Simulation summary

a collision-limit estimate on CCSD(T)//PBE0-D3(BJ) gives the gas-phase reaction Cr(C2Me2)(CO)5 → Cr(C2Me2)(CO)4 + CO (C2Me2: 2-butyne) (remark: not checked against measurements; the program warned about an electronic state) a log10(k∞,max/s⁻¹) at 200 °C of 10.6, a log10(k∞,max/s⁻¹) at 300 °C of 11.8 and a log10(k∞,max/s⁻¹) at 400 °C of 12.6.